First-principles data

* PdNiO2 (R-3m, #166), +0.5% (0001) biaxial strain: HSE06 average volume per atom 10.6 Å3/atom